Calculated properties

Task: estimate the TASK result for a C vacancy with added 4 H near the interface of nitrided SiO2 on the polar faces of 4H-SiC (interface 1, nitrided SiO2 against the Si face ((0001)) of 4H-SiC, 3.8 Å into the 4H-SiC) (remark: one site in one model; one charge is only metastable; the same calculation in HSE06 missed its lab check).
Answer: Fermi level above the 4H-SiC VBM at which charge states +1 and 0 have equal formation energy -0.74 eV